Computed values

Ba3Ge5 (Cmcm) by r2SCAN => interband ε2 (3 eV) 14, interband ε2 (5 eV) 8.0